a-Si<sub>3</sub>N<sub>4</sub> with 4.3 NH<sub>2</sub>/nm² and 4.3 NH/nm², reaction [C5H7O2]* + Mo(PhEt)2 → [C5H7O2]Mo(PhEt)* + PhEt (Mo(PhEt)2 = bis(ethylbenzene)molybdenum) at a full inhibitor layer of acetylacetone (enol) (bound by Hacac + NH2* → C5H7O2* + NH3; 3.4 per nm²), less one molecule per cell,, at a gas pressure of 10 Pa, in a 1.16 nm² simulation cell; transition-state theory on optB88-vdW//r2SCAN+rVV10 (remark: not checked against measurements; crowded by its periodic images; from a constrained structure, not a true saddle; its edge-sharing tetrahedra may be unusually reactive; one patch of a glass that a learned potential made; the slab has a lower form; the top may be a constrained point on the way into the layer; with estimated vibrations); Arrhenius E<sub>a</sub> of the reaction from the adsorbed state at 250 °C: 1.37 eV; log10 of the first-order rate constant for reaction of the adsorbed species, in s⁻¹, at 250 °C: -1.7
W(110) (clean surface), reaction C6H6N* + H2O → aniline + OH* at a full inhibitor layer of aniline (bound by aniline → C6H6N* + ½ H2; 2.0 per nm²), at a gas pressure of 10 Pa, in a 1.48 nm² simulation cell; transition-state theory on rev-vdW-DF2//r2SCAN+rVV10 (remark: r2SCAN+rVV10 missed its lab check on layers' densities and losses; a higher saddle may lie on the way; includes a rearrangement of the surface; the saddle covers only part of the step; the top comes before the co-reactant splits); Arrhenius E<sub>a</sub> of the reaction from the adsorbed state at 250 °C: 0.63 eV; log10 of the first-order rate constant for reaction of the adsorbed species, in s⁻¹, at 250 °C: 9.3